Simulation summary

Compound, Symmetry, System, Functional, Remark, Result
adsorbed CH₃CN on Ni(111), -, -, detailed balance with unit sticking on RPBE//rev-vdW-DF2, the same calculation in rev-vdW-DF2 missed its lab check on binding energies, lg(k_des/s⁻¹) at T = 200 °C 11.6; lg(k_des/s⁻¹) at T = 300 °C 12.5; lg(k_des/s⁻¹) at T = 400 °C 13.1
"indium zinc oxide (amorphous, 1 In per 2 Zn)", -, "O atom (bonded to 3 In and 1 Zn; 2.63 Å from the defect) at interstitial H (charge +1; as a hydroxyl; nearest metals Zn at 2.5 Å, In at 2.5 Å, In at 2.7 Å, In at 2.7 Å and In at 2.8 Å)", HSE06 on r²SCAN geometries, "such values missed their lab check; a learned potential made the glass; the sign means little, as η is near 1", nuclear quadrupole coupling constant C_Q of ¹⁷O -2.36 MHz
low quartz (SiO₂), -, "nitrogen substituting for oxygen next to the fluorine interstitial (N_{O}–Fᵢ), charge 0, atom: N with 1 F at 1.45 Å and 2 Si at 1.71 Å, part of the defect", PBEsol ΔSCF on r²SCAN geometries, such values missed their lab check, N 1s binding energy minus that of nitrogen substituting for oxygen in charge state -1 5.39 eV
bare W(110), -, "ordered monolayer of the phosphonic acid C2H7O3P (R-PO(OH)2 → RPO3H* + ½ H2, R = ethyl), 3.54 molecules per nm², 1 per cell", optB88-vdW on rev-vdW-DF2 geometries, not checked against measurements, "per-molecule reaction energy ΔE_r (from the uncoated surface and gaseous reactant, ΔE_r < 0 favorable) -2.98 eV"
"Gd-Ta co-doped Pbcn Hf₀.₅Zr₀.₅O₂ (6.25 cat.% Gd, 6.25 cat.% Ta)", -, "stress-free, Hf₁₄Zr₁₄Gd₂Ta₂O₆₄ SQS supercell, one configuration", r²SCAN+rVV10, -, average Bader charge per Gd atom 2.23 e; average Bader charge per Hf atom 2.73 e; average Bader charge per Zr atom 2.70 e; average Bader charge per Ta atom 3.05 e; average Bader charge per O atom -1.35 e
"gallium zinc oxide (amorphous, 1 Ga per 2 Zn)", -, "O atom (of a hydroxyl; neighbours Ga at 1.88 Å (which has 4 O), Zn at 1.98 Å (4 O), Zn at 2.24 Å (5 O); H at 1.003 Å; 1.0 Å from the defect) at interstitial H (charge +1; as a hydroxyl; nearest metals Ga at 2.4 Å, Zn at 2.5 Å, Zn at 2.5 Å, Zn at 2.6 Å and Zn at 2.8 Å)", HSE06 on r²SCAN geometries, such values missed their lab check; a learned potential made the glass; includes a lasting rearrangement of the glass, nuclear quadrupole coupling constant C_Q of ¹⁷O -4.64 MHz; electric-field-gradient (EFG) asymmetry η 0.84
amorphous In-Ga-Zn oxide (In:Ga:Zn = 2:2:1), -, "O atom (bonded to 3 In and 1 Ga; 2.24 Å from the defect) at interstitial H (charge +1; as a hydroxyl; nearest metals Ga at 2.4 Å, Zn at 2.6 Å, In at 2.7 Å, Ga at 2.8 Å and In at 2.9 Å)", LAK on r²SCAN geometries, such values missed their lab check; a learned potential made the glass, nuclear quadrupole coupling constant C_Q of ¹⁷O -2.77 MHz
corundum (Al₂O₃), -, "germanium substituting for aluminum next to a vacancy on the oxygen sublattice (Ge_{Al}–V_{O}), charge -2, spin 1/2, about C1 symmetry, nucleus: O with 4 Al at 1.84 to 2.19 Å, 3.3 Å from the atom with the most spin", r²SCAN on HSE06 geometries, in a test radical the isotropic part was over 25% off the all-electron value, ¹⁷O isotropic hyperfine coupling constant -46.1 MHz; ¹⁷O dipolar hyperfine coupling T (A∥ = a_iso + 2T) -4.72 MHz
SiCl₂CH₃* → CH₃* + SiCl₂* over the Si-terminated (011) facet of IrSi (b < a < c), -, -, r²SCAN+rVV10//rev-vdW-DF2, the same calculation in rev-vdW-DF2 missed its lab check, forward activation barrier from the adsorbed reactant 0.93 eV
interface between SiO₂ and Si(001) in model 2, -, "Si dangling bond (backed by three Si, a centre of the Pb family) near the interface, 1.1 Å on the silicon side of interface no. 1", hybrid DFT (HSE06), one site in one model; this method failed its lab check, U_eff = E(q+1) + E(q−1) − 2E(q) at q = 0 1.07 eV
the gas-phase reaction Si3H8 → Si2H6 + SiH2, -, -, RPBE//ωB97M-V, the same calculation in ωB97M-V missed its lab check on main-group barriers; the saddle lies below the separated products, "activation enthalpy ΔH‡ at 298 K, one step 158.1 kJ/mol"
am-Ga₂O₃, -, "O atom (bonded to 3 Ga; 3.22 Å from the defect) at interstitial H (charge -1; as H on metal; nearest metals Ga at 1.6 Å, Ga at 2.4 Å, Ga at 2.6 Å, Ga at 2.9 Å and Ga at 2.9 Å)", LAK on r²SCAN geometries, such values missed their lab check; a learned potential made the glass; the structure isn't a minimum in HSE06; usually not the lowest form at this charge, nuclear quadrupole coupling constant C_Q of ¹⁷O 4.56 MHz
"P42/nmc tetragonal ZrO₂, Ca on 3.12% of cation sites, compensating O vacancies on 1.56% of O sites", -, "lattice-matched to the polar phase's (111) plane under -2% biaxial strain, own minimum-energy orientation, cation disorder from a single Zr₃₁CaO₆₃ SQS", DFT (LDA), not checked against measurements, ε_∞ (mean) 5.52
gas-phase dissociative ionization e⁻ + SiHEt2 → SiEt2⁺ + H + 2 e⁻, -, -, B2GP-PLYP-D3(BJ)//ωB97X-D3(BJ), not checked against measurements, 0 K thermochemical threshold energy 10.26 eV
uncovered (0001) face of ruthenium, -, "surface Ru atom (bonded to 9 Ru, and to N of the adsorbate; level with the adsorbate-free surface's top heavy atom; one of 3 alike) beside the adsorbed product of the step N2H4 → NHNH2* + H* (N2H4 dissociates at a bond to H), 0.99 nm⁻² coverage", PBEsol ΔSCF on r²SCAN+rVV10 geometries, the product may have lower forms, "Ru 3d5/2 binding energy (referenced to the Fermi level, calibrated to one measured line) 279.84 eV; Ru 3d5/2 relative binding energy (substrate line set to zero) -0.15 eV"
beta-Si3N4, P63/m, "interstitial Ti, charge +2, spin 1, about S6 symmetry, nucleus: Si with 4 N at 1.70 to 1.77 Å, 2.84 Å from the atom with the most spin, mean of 6 alike", DD-PBE0 on HSE06 geometries, the isotropic part lacks core polarization, isotropic HFCC of ²⁹Si -1.00 MHz; silicon-29 dipolar hyperfine coupling constant (A∥ − A_iso)/2 -0.61 MHz
non-crystalline In–Ga–Zn oxide with [In]:[Ga]:[Zn] = 2:1:1, -, "O atom (bonded to 2 In and 1 Ga; 3.25 Å from the defect) at an O vacancy holding one H (charge +1; as H on metal; the missing O was bonded to 3 In and 1 Zn; nearest metals Zn at 1.9 Å, In at 2.1 Å, In at 2.5 Å, In at 2.6 Å and Zn at 3.5 Å)", LAK on r²SCAN geometries, such values missed their lab check; a learned potential made the glass, nuclear quadrupole coupling constant C_Q of ¹⁷O 4.05 MHz
Cu2O(100) with 5.6 bridging OH per nm² (a model of copper's native oxide), -, "reaction O-H* + Hf(NMe2)4 → O-Hf(NMe2)3* + HNMe2 (Hf(NMe2)4 = tetrakis(dimethylamido)hafnium) at a full inhibitor layer of aniline (bound by aniline + OH* → C6H6N* + H2O; 4.2 per nm²), less one molecule per cell,, 1.43 nm² cell", rev-vdW-DF2//r²SCAN+rVV10, not checked against measurements, energy of the transition state with respect to the separated reactants 0.82 eV; activation barrier from the adsorbed state 1.59 eV; energy change of reaction from isolated reactants to adsorbed products 0.54 eV; energy of the separated products relative to the separated reactants -0.04 eV
am-InGaZnO₄, -, "O atom (bonded to 2 In, 1 Ga and 1 Zn; 3.08 Å from the defect) at an O vacancy (charge +2; the missing O was bonded to 1 Ga and 3 Zn; nearest metals Zn at 2.1 Å, Zn at 2.6 Å, Zn at 2.7 Å, Ga at 2.9 Å and In at 3.5 Å)", DFT (r2SCAN), such values missed their lab check; a learned potential made the glass, nuclear quadrupole coupling constant C_Q of ¹⁷O -2.87 MHz; electric-field-gradient (EFG) asymmetry η 0.87
self-trapped holes (a peroxide at charge +2) in amorphous In-Ga-Zn oxide (In:Ga:Zn = 10:1:1), -, "on atoms within a few Å of an O site at the top of the valence band, originally bonded to Zn at 1.99 Å, In at 2.00 Å, In at 2.05 Å", HISS, "a learned potential made the glass; not checked against measurements, and a related check on crystals missed; a single hole may be bound too weakly; one site in one model; includes a lasting rearrangement of the glass; a lower form of another sort isn't counted", (2+/1+) CTL below the CBM 1.27 eV; (2+/1+) CTL above the VBM 1.73 eV
gas-phase dissociative ionization e⁻ + SiHEt3 → SiHEt2 + C2H5⁺ + 2 e⁻, -, -, PBE0-D3(BJ)//ωB97X-D3(BJ), not checked against measurements, 0 K thermochemical threshold energy 11.69 eV
"capacitor at V = 0 (film: wurtzite Al₀.₇₅Y₀.₂₅N (0001), both electrodes: NbN (111) with N termination)", -, "8 cation layers thick, ordered alloy with minority cations in zigzag chains, rock-salt NbN strained to match the film, abrupt interfaces, single domain", r²SCAN+rVV10, this method missed its lab check; the electrode is strained by up to 7.4%; an electrode reconstructed; includes any change in the interface's bonding, "Φ_n(P away from electrode) − Φ_n(P toward electrode) 0.28 eV; Δφ_Bn on switching P from pointing toward the electrode to pointing away from it, scaled to the thick-film limit 0.29 eV; effective screening length λ_eff 0.011 Å"
the gas-phase dissociative ionization e⁻ + GeH3Br → GeH3 + Br⁺ + 2 e⁻, -, -, PBE0-D3(BJ)//ωB97X-D3(BJ), not checked against measurements, 0 K thermochemical threshold energy 15.25 eV
F-adsorbed freestanding monolayer MoSe₂, -, adsorbate density 0.66 nm^-2, ωB97M-V//r²SCAN+rVV10, not checked against measurements, "adsorption energy E_ads (negative = exothermic) -1.25 eV; adsorption energy E_ads, with ½ E(F₂) as the adsorbate reference -0.43 eV"
the aqueous reaction HF + SiF3(OSiH3) → SiF4 + SiH3(OH), -, "undissociated molecules at 1 mol/L in pure water, no explicit solvent", LC-ωPBE-D3(BJ)/SMD//B3LYP-D4, checked against only a few measurements; the continuum hydrates HF too weakly, free-energy change ΔG from reactants to products at 25 °C -5.9 kJ/mol
amorphous In-Ga-Zn oxide (In:Ga:Zn = 1:1:4), -, "O atom (bonded to 4 Zn; 3.15 Å from the defect) at an O vacancy holding two H (charge +2; as one H on metal and a hydroxyl; the missing O was bonded to 1 Ga and 2 Zn; nearest metals Ga at 1.8 Å, Zn at 1.9 Å, Zn at 2.9 Å, Ga at 3.3 Å and Zn at 3.4 Å)", DFT (r2SCAN), such values missed their lab check; a learned potential made the glass, nuclear quadrupole coupling constant C_Q of ¹⁷O 1.60 MHz; electric-field-gradient (EFG) asymmetry η 0.14
Rb₂SbBr₆, "Fm3̄m, cubic", crystal structure from r2SCAN, LAK + Boltzmann transport with a constant mean free path, "the same calculation in r2SCAN missed its lab check; without dispersion, so weakly bound layers or chains may lie too far apart", "295 K Hall concentration (unsigned, from the mean Hall coefficient) 1.03 ×10²² cm⁻³; Hall-effect mobility at 295 K per nm of carrier mean free path 0.934 cm2/V·s"
3C-SiC, F-43m, Mg on Si's site, r²SCAN with HSE06 band edges, a further charge may be stable, maximum stable charge state 0.00 e; lowest charge state that is stable -2 e
"one palladium atom on an unsupported 1T-TiS₂ monolayer with two sulfur vacancies, one on each side, at the closest possible distance", -, as adsorbed, r²SCAN+rVV10, -, Pd Bader charge -0.52 e; Hirshfeld magnetic moment of Pd 0.00 μ_B; total spin magnetic moment 1.96 μ_B; shortest Pd-S distance 2.39 Å; shortest Pd-Ti distance 2.49 Å
shorted capacitor of wurtzite Al0.67Sc0.33N (0001) on Pt(111) and under Ti-ended TiN(111), -, "8 cation planes thick, ordered alloy with zigzag chains of the rarer cation, fcc Pt and rock-salt TiN strained to fit the film, abrupt single-domain model, polarized toward the top interface, planes counted from the interface that the polarization points away from", r²SCAN+rVV10, not checked against measurements; the top electrode is strained by up to 5.6%, "avg. cation Bader charge, cation plane no. 7 2.23 e; avg. cation Bader charge, cation plane no. 8 1.76 e"
Ni2Al3, P-3m1, "(01-11) surface, outer planes as cut: Al/Ni/Al/Ni at depths of 0.0/0.4/0.9/1.4 Å, axes: 4.0 × 4.0 × 4.9 Å", optB88-vdW//rev-vdW-DF2, not checked against measurements, work function 4.52 eV
bare TiN(100) surface, -, "reaction [C2H6N]* + RuCp2 → C5H5* + [C2H6N]Ru(C5H5) (RuCp2 = bis(cyclopentadienyl)ruthenium) at a full inhibitor layer of bis(dimethylamino)dimethylsilane (bound by SiMe2(NMe2)2 → SiC4H12N* + C2H6N*; 1.1 per nm²), 1.78 nm² periodic slab model", optB88-vdW//r²SCAN+rVV10, "not checked against measurements; a structure isn't fully relaxed; from a constrained structure, not a true saddle", energy of the transition state with respect to the separated reactants 2.87 eV